{"formula": "Pb₂Bi₂STe₄", "sg": "R3m", "xc": "r²SCAN+rVV10", "hole effective mass (harmonic mean over directions) [mₑ]": 0.766}
{"formula": "CsRbAg2BrCl3", "sg": "Cm", "xc": "r2SCAN", "hole effective mass (harmonic mean over directions) [mₑ]": 1.730}
{"formula": "ScWN₃", "sg": "Pm", "xc": "EV93", "hole effective mass (harmonic mean over directions) [mₑ]": 0.334}
{"formula": "LiCa₂PSe", "sg": "P4/mmm", "xc": "LAK", "hole effective mass (harmonic mean over directions) [mₑ]": 0.419}
{"formula": "SrCaHf₃O₈", "sg": "Cm", "xc": "PBEsol", "remark": "doubtful", "hole effective mass (harmonic mean over directions) [mₑ]": 2.435}
{"formula": "Ba₃SSe₂", "sg": "P3̄m1", "xc": "PBEsol", "hole effective mass (harmonic mean over directions) [mₑ]": 0.488, "G_Hill [GPa]": 23.79, "aggregate Young's modulus Y (VRH) [GPa]": 60.11, "elastic stiffness constant C11 [GPa]": 72.16, "elastic stiffness constant C12 [GPa]": 23.38}
{"formula": "LaCuSnS₃", "sg": "P2₁/m", "xc": "PBEsol", "hole effective mass (harmonic mean over directions) [mₑ]": 0.775, "G_Hill [GPa]": 16.06, "aggregate Young's modulus Y (VRH) [GPa]": 41.97, "Poisson's ratio (Voigt–Reuss–Hill average)": 0.307, "isotropic aggregate VP [km s⁻¹]": 3.370}
{"formula": "RbK₂Nb₃O₉", "sg": "P3m1", "xc": "mBJ", "remark": "doubtful", "hole effective mass (harmonic mean over directions) [mₑ]": 2.132}
{"formula": "CsKAgSb", "sg": "P21/m", "xc": "r2SCAN", "hole effective mass (harmonic mean over directions) [mₑ]": 5.257}
{"formula": "NaAlSe2", "sg": "I-42d", "xc": "TASK", "hole effective mass (harmonic mean over directions) [mₑ]": 0.805}
{"formula": "PbCd₂S₂Se", "sg": "Cmc2₁", "xc": "OFR2", "hole effective mass (harmonic mean over directions) [mₑ]": 1.278}
{"formula": "LuScAl₂O₆", "sg": "R3", "xc": "r2SCAN", "remark": "doubtful", "hole effective mass (harmonic mean over directions) [mₑ]": 1.025}
{"formula": "SrZnO₂ (strontium zincate)", "sg": "R3̄m", "xc": "PBEsol+U", "hole effective mass (harmonic mean over directions) [mₑ]": 1.394}
{"formula": "Na₄LiInO₄", "sg": "C2", "xc": "GAM", "remark": "doubtful", "hole effective mass (harmonic mean over directions) [mₑ]": 2.151}
{"formula": "Al5PSb4", "sg": "R3m", "xc": "rMS-RPBEl", "hole effective mass (harmonic mean over directions) [mₑ]": 0.237}
{"formula": "CsTlCu₂Br₂Cl₂", "sg": "C2", "xc": "HSEsol+SOC", "hole effective mass (harmonic mean over directions) [mₑ]": 1.478, "maximum zone-centre vibrational frequency of the computational cell [cm⁻¹]": 394.9}